At the transition-state theory on r2SCAN+rVV10 level, the reaction O-H* + Ru(tmm)(CO)3 → O-Ru(CO)3(tmm·H)* (Ru(tmm)(CO)3 = tricarbonyl(trimethylenemethane)ruthenium) at a full inhibitor layer of (dimethylamino)dimethyl(octyl)silane (bound by SiMe2(nOct)(NMe2) + H* → SiC10H23* + C2H7N; 2.8 per nm²) on amorphous SiO2 with 4.1 OH per nm² (1.45 nm² cell, gas at 10 Pa) (remark: not checked against measurements; from a constrained structure, not a true saddle; one patch of a glass that a learned potential made; the slab has a lower form; with estimated vibrations) shows an Arrhenius Ea of the reaction from the adsorbed state at 250 °C of 4.01 eV, a log10 of the frequency factor for reaction of the adsorbed molecule in s⁻¹ at 250 °C of 11.9, a log10 of the rate constant from the adsorbed state in s⁻¹ at 250 °C of -26.7 and a log10 of the reaction probability per surface collision at 250 °C of -38.1. At the transition-state theory on rev-vdW-DF2//r2SCAN+rVV10 level, the reaction AlEt3 → C6H14Al* + H* (by C-H scission; AlEt3 = triethylaluminium) at a full inhibitor layer of aniline (bound by aniline → C6H6N* + ½ H2; 5.4 per nm²) on bare Cu(111) (1.48 nm² cell, gas at 10 Pa) (remark: not checked against measurements; from a constrained structure, not a true saddle; with estimated vibrations) shows an Arrhenius Ea of the reaction from the adsorbed state at 250 °C of 4.10 eV, a log10 of the rate constant from the adsorbed state in s⁻¹ at 250 °C of -27.0 and a log10 of the reaction probability per surface collision at 250 °C of -40.9. According to transition-state theory on optB88-vdW//r2SCAN+rVV10, the reaction [C4H9S]* + Y(MeCp)3 → MeCp* + [C4H9S]Y(MeCp)2 (Y(MeCp)3 = tris(methylcyclopentadienyl)yttrium) at a full inhibitor layer of butanethiol (bound by BuSH → C4H9S* + ½ H2; 5.6 per nm²) on bare TiN(100) (1.78 nm² cell, gas at 10 Pa) (remark: not checked against measurements; an inhibitor lifts off the surface, over an unknown barrier; from a constrained structure, not a true saddle; its electronic state is in doubt; the reference layer relaxed to a lower form; with estimated vibrations) has an Arrhenius Ea of the reaction from the adsorbed state at 250 °C of 4.99 eV and a log10 of the rate constant from the adsorbed state in s⁻¹ at 250 °C of -34.7. According to transition-state theory on r2SCAN+rVV10, the reaction [C8H17S]* + HfCp(NMe2)3 → NMe2* + [C8H17S]Hf(C5H5)(NMe2)2 (HfCp(NMe2)3 = (cyclopentadienyl)tris(dimethylamido)hafnium) at a full inhibitor layer of 1-octanethiol (bound by OctSH + OH* → C8H17S* + H2O; 4.2 per nm²) on a-HfO₂ with a surface OH coverage of 6.7 per nm² (surface cell area 1.19 nm², p = 10 Pa) (remark: not checked against measurements; from a constrained structure, not a true saddle; one patch of a glass that a learned potential made; with estimated vibrations) has an Arrhenius Ea of the reaction from the adsorbed state at 250 °C of 4.15 eV, a log10 of the frequency factor for reaction of the adsorbed molecule in s⁻¹ at 250 °C of 8.1, a log10 of the rate constant from the adsorbed state in s⁻¹ at 250 °C of -31.9 and a log10 of the reaction probability per surface collision at 250 °C of -45.2. At the transition-state theory on rev-vdW-DF2//r2SCAN+rVV10 level, the reaction Mo(CO)6 → Mo(CO)5* + CO* at a full inhibitor layer of (dimethylamino)dimethyl(octyl)silane (bound by SiMe2(nOct)(NMe2) → SiC11H26N* + CH3*; 1.3 per nm²) on bare W(110) (1.48 nm² cell, gas at 10 Pa) (remark: not checked against measurements; from a constrained structure, not a true saddle; the inhibitors move aside, over an unknown barrier; the rate leaves out the wait in a deeper state, so may be far too fast; the top may be a constrained point on the way into the layer; with estimated vibrations) shows an Arrhenius Ea of the reaction from the adsorbed state at 250 °C of 0.69 eV, a log10 of the rate constant from the adsorbed state in s⁻¹ at 250 °C of 5.4, a log10 of the rate constant of the reverse reaction in s⁻¹ at 250 °C of -15.6 and a log10 of the reaction probability per surface collision at 250 °C of -6.7. At the transition-state theory on rev-vdW-DF2//r2SCAN+rVV10 level, the reaction MoO2Cl2 → MoO2Cl2* (between the inhibitors) at a full inhibitor layer of butanal (bound by butanal → C4H7O* + ½ H2; 6.1 per nm²), less one molecule per cell, on clean (0001) surface of cobalt (surface cell area 1.47 nm², p = 10 Pa) (remark: not checked against measurements; from a constrained structure, not a true saddle; the inhibitors move aside, over an unknown barrier; the reference layer relaxed to a lower form; the top may be a constrained point on the way into the layer; with estimated vibrations) shows an Arrhenius Ea of the reaction from the adsorbed state at 400 °C of 0.74 eV, a log10 of the rate constant from the adsorbed state in s⁻¹ at 400 °C of 6.6, a log10 of the rate constant of the reverse reaction in s⁻¹ at 400 °C of 0.4 and a log10(forward TOF / s⁻¹) at 400 °C, without the back reaction of -3.9. At the transition-state theory on rev-vdW-DF2//r2SCAN+rVV10 level, the reaction [C3H4F3S]* + HfCl4 → Cl* + [C3H4F3S]HfCl3 at a full inhibitor layer of CF3C2H4SH (bound by CF3C2H4SH → C3H4SF3* + ½ H2; 5.7 per nm²) on bare Ru(0001) (1.57 nm² cell, gas at 10 Pa) (remark: not checked against measurements; an inhibitor lifts off the surface, over an unknown barrier; from a constrained structure, not a true saddle; includes a rearrangement of the surface; the top may be a constrained point on the way into the layer; with estimated vibrations) shows an Arrhenius Ea of the reaction from the adsorbed state at 250 °C of 2.55 eV, a log10 of the rate constant from the adsorbed state in s⁻¹ at 250 °C of -12.2 and a log10 of the reaction probability per surface collision at 250 °C of -27.3.